Calculated properties

## 4H-SiC [P63mc], Ti on Si's site next to a vacancy of C, on the hexagonal site of C and the quasi-cubic site of Si, net spin 1 μB at charge +1 and 0 μB at charge 0
DD-r2SCAN results
remark: the spin is unsure
generalised configuration coordinate offset ΔQ between the +1 and 0 charge states: 1.29 amu^½ Å
largest shift in atomic position between the relaxed +1 and 0 charge states: 0.11 Å

## rock-salt magnesia, $\mathrm{B_{Mg}}$–$\mathrm{H_{i}}$ complex, charge 0, C3v symmetry, local vibrational mode: the 2nd highest of 4, a bend or wag of H across its bond to B, 2-fold degenerate
HSE06 at r2SCAN's lattice results
harmonic vibrational frequency: 1219 1/cm

## the reaction cyclo[C(CH2CH3)CH2CH2CH2CH2]* → cyclo[C(CH2CH3)CH2CH2CH2CH]* + H* on Ru(0001)
r2SCAN+rVV10//rev-vdW-DF2 results
remark: not checked against measurements
ΔE$_{r}$ (each adsorbed species calculated separately): -0.90 eV

## solid Al(C2H6Te)Br3 (C2H6Te has SMILES C[Te]C), molecular crystal, space group Pbcm, 4 formula units per primitive cell
rev-vdW-DF2 results
remark: this method missed its lab check on differences between like compounds; this functional's sublimation energies depend on the pseudopotentials
static energy of sublimation ΔE$_{sub}$, phonons and molecular vibrations excluded: 110.2 kJ mol⁻¹
latent heat of sublimation at 298 K: 105.1 kJ mol⁻¹
energy required to separate the crystal into isolated molecules frozen at their crystal geometry: 126.9 kJ mol⁻¹
ΔE$_{relax}$ (isolated molecule, crystal geometry → optimized geometry): -16.7 kJ mol⁻¹

## Mg-substituted Pbca HfO$_{2}$ (antipolar orthorhombic), Mg/(all cations) = 3.12%, compensating O vacancy site fraction = 1.56%, clamped to the polar phase's (111) plane at +1% biaxial strain, in its own lowest orientation, one quasi-random Hf31MgO63 cell
r2SCAN meta-GGA results
remark: not checked against measurements
smallest pseudocubic lattice constant: 5.038 Å
intermediate axis length of the pseudocubic unit cell: 5.088 Å
longest pseudocubic axis: 5.259 Å

## fluorine-passivated Si(100)-2×1 surface with a single F on every dimer atom, C atom (in C2H5; bonded to 3 H and C) of reacted GaEt3 (split into C4H10FGa (with F from the slab, with no bond to the surface) and C2H5 (on Si)), coverage 0.85 per nm²
r2SCAN on r2SCAN+rVV10 geometries results
remark: other products may be lower
ground-state partial charge on C from Bader analysis: 0.06 e
C Bader charge (core-hole state, incl. hole charge): -1.11 e
adsorbate Bader electron gain in the core-hole state (overstates charge transfer): 0.20

## SiO$_{2}$ on Si$_{0.75}$Ge$_{0.25}$(110) biaxially strained to the Si lattice constant, Si atom (bonded to 1 H at 1.59 Å, 2 Si at 2.33 to 2.34 Å and 1 Ge at 2.37 Å; bonded to the added H; 8.8 Å into the Si0.75Ge0.25 from the interface) at interstitial H (charge +1; 7.8 Å into the Si0.75Ge0.25 from the interface) in a stack
HSE06 hybrid DFT results
remark: one small model of the interface
net charge on Si from ground-state IAO population analysis: 0.23 e

## two H trapped at one O vacancy in amorphous In–Ga–O with an In:Ga cation ratio of 1:1, mean over sites
r2SCAN + transition-state theory results
remark: a learned potential made the glass; not checked against measurements
log10 of the lowest-barrier hop rate per second, two H on metals → one H on metal + hydroxyl, charge 0, 100 °C: -3.4
log10 of the lowest-barrier hop rate per second, two H on metals → one H on metal + hydroxyl, charge 0, 250 °C: 1.3
log10 of the lowest-barrier hop rate per second, two H on metals → one H on metal + hydroxyl, charge 0, 400 °C: 4.0

## tricarbonyl(1,3-cyclohexadiene)ruthenium adsorbed on hydroxylated monoclinic HfO2(-111), with 2.3 terminal OH and 2.3 bridging OH per nm², coverage 0.76 per nm², intact
r2SCAN+rVV10 results
E$_{def}$(surface): 0.13 eV
adsorbate contribution to the deformation energy: 0.03 eV
E$_{int}$ between the deformed adsorbate and surface: -1.23 eV
nonlocal dispersion contribution to the adsorption energy: -0.56 eV

## bond-breaking step CH$_{3}$OH* → CH$_{3}$O* + hydrogen adatom on rhodium (111) with a preadsorbed CH$_{2}$CHCH$_{2}$ density of 3.0 nm⁻², 1.01 nm² cell
rev-vdW-DF2 results
d$_{TS}$(O-H), breaking bond: 1.51 Å
abs(ν$_{imag}$) at the TS, rigid slab: 548 1/cm
net atomic Bader charges summed over the adsorbate in the transition state: -0.32 e
E$_{ZPE}$(TS) − E$_{ZPE}$(IS): -0.19 eV

## cluster of 4 Mo atoms on α-cristobalite SiO$_{2}$(101) with 4.9 surface Cl per nm², lowest form found, unreacted with the surface
HSE06+D3(BJ)//r2SCAN+rVV10 results
remark: the same calculation in r2SCAN+rVV10 missed its lab check; a much lower form may have been missed; rests on an intact structure that is metastable against reacting with the surface
energy released per atom when isolated adatoms aggregate into the cluster (positive if exothermic): 1.82 eV
mean adsorption energy per atom relative to free atoms (positive = exothermic): 2.22 eV
splitting energy into 2-atom + 2-atom adsorbed clusters: 2.89 eV

## cubic diamond (carbon), point defect $\mathrm{H_{i}}$, charge 0, spin 1/2, about D3d symmetry
r2SCAN on HSE06 geometries results
net spin magnetization summed over all C sites: 0.89 electrons
net spin magnetization summed over all H sites: 0.11 electrons

## interstitial H in amorphous InGaZnO4 of low density (5.53 g/cm³), mean over samples
DD-PBE0 + transition-state theory with r2SCAN prefactors results
remark: a learned potential made the glass; the activation energy is too high, to judge by measurements
lg(D / cm² s⁻¹) at 100 °C, Fermi level at E$_{C}$, with trapping at charge -1: -21.4
lg(D / cm² s⁻¹) at 200 °C, Fermi level at E$_{C}$, with trapping at charge -1: -17.1
lg(D / cm² s⁻¹) at 300 °C, Fermi level at E$_{C}$, with trapping at charge -1: -14.3
lg(D / cm² s⁻¹) at 400 °C, Fermi level at E$_{C}$, with trapping at charge -1: -12.4

## CH$_{3}$CH(CH$_{3}$)NC(CH$_{3}$)O adsorbed on the Co(0001) surface
RPBE//rev-vdW-DF2 results
remark: the same calculation in rev-vdW-DF2 missed its lab check
formation energy with CH$_{4}$(g), H$_{2}$O(g), NH$_{3}$(g) and H$_{2}$(g) as reference species: 5.66 eV

## Al-terminated RuAl(100) with one Ru atom 1.3 Å below the surface replaced by C, C relaxes off the site
BEEF-vdW on rescaled rev-vdW-DF2 geometries results
remark: the same calculation in rev-vdW-DF2 missed its lab check on pure metals
substitution energy of C for Ru (C referenced to gas-phase CH$_{4}$ minus 2 H$_{2}$, Ru to solid Ru): 4.05 eV
segregation energy ΔE$_{seg}$ referenced to a like site 4.3 Å beneath the surface (negative values favour this site): -0.15 eV

## the gas-phase reaction InH2(NEtMe) → InH2 + NEtMe
a collision-limit estimate on PBE0-D3(BJ) results
remark: not checked against measurements
upper-limit estimate of log10(k$_{∞}$ / s⁻¹) at T = 200 °C: -8.7
upper-limit estimate of log10(k$_{∞}$ / s⁻¹) at T = 300 °C: -3.9
upper-limit estimate of log10(k$_{∞}$ / s⁻¹) at T = 400 °C: -0.6

## O-site N dopant in amorphous InGaZnO (In/Ga/Zn = 2/3/1), at an O site originally bonded to Ga at 1.86 Å, In at 2.05 Å, Ga at 2.23 Å
HSE06 hybrid DFT results
remark: a learned potential made the glass; not checked against measurements, and a related check on crystals missed; a single hole may be bound too weakly; one site in one model; may include the glass's own relaxation
(+/0) thermodynamic transition level below the conduction band edge: 0.61 eV
(0/-) thermodynamic transition level below the conduction band edge: 1.13 eV
(+/0) thermodynamic transition level above the valence band edge: 2.12 eV
(0/-) thermodynamic transition level above the valence band edge: 1.59 eV

## bixbyite yttrium(III) oxide, $\mathrm{O_{i}}$–$\mathrm{O_{i}}$ complex, charge 0, atom: O with 1 O at 1.47 Å and 3 Y at 2.22 to 2.42 Å, part of the defect
r2SCAN ΔSCF results
remark: such values missed their lab check
O 1s core-level binding energy shift from the defect-free crystal: 2.88 eV
O 1s initial-state CLS vs. defect-free bulk: 2.59 eV
core-hole screening component of the oxygen 1s XPS chemical shift vs. the defect-free crystal: 0.29 eV

## ionizing collision of an electron with a free CoH$_{2}$F molecule producing CoH$_{2}$ + F⁺ + 2e
B2GP-PLYP-D3(BJ)//ωB97X-D3(BJ) results
remark: not checked against measurements; a ground state's spin is unsure; a species has a lower, rearranged form
thermochemical onset at 0 K: 20.72 eV

## gas-phase dissociation SnMe3(OSiH3) → SnMe2(OSiH3) + CH3
PBE0-D3(BJ)//ωB97X-D3(BJ) results
remark: not checked against measurements
bond dissociation energy at 0 K: 2.86 eV

## elementary step AlH$_{2}$(CH$_{3}$)* → AlH$_{2}$* + CH$_{3}$* on CoAl(110) with mixed Al/Co termination
rev-vdW-DF2 results
remark: this method puts whole depositions too far uphill
ΔE$_{r}$ (each adsorbed species calculated separately): 0.59 eV

## pair of neutral Mg and Fe atoms in vacuum, lowest electronic state found, relative to the separate atoms
scalar-relativistic ωB97M-V results
remark: not checked against measurements
two-body interaction energy at 0.45 Å separation: 856.2 eV
two-body interaction energy at 0.5 Å separation: 627.1 eV
two-body interaction energy at 0.6 Å separation: 362.0 eV
two-body interaction energy at 0.7 Å separation: 225.4 eV
two-body interaction energy at 0.8 Å separation: 144.0 eV
two-body interaction energy at 0.9 Å separation: 90.82 eV

## copper [#225], C-H interstitial pair, 108-site supercell, 3.63 Å apart, sharing 1 host neighbour, C beside 6 Cu, H beside 6 Cu
PBEsol on rescaled r2SCAN geometries results
remark: not checked against measurements
binding energy of the complex (positive if association is favoured): -0.015 eV

## wz-GaN with a cation-site Lu concentration of 8.33%, (0001) film at -1% biaxial strain, one quasi-random Ga44Lu4N48 cell
DFT (PBEsol) results
remark: not checked against measurements
square of the thickness-mode electromechanical coupling factor k$_{t}$: 1.8 %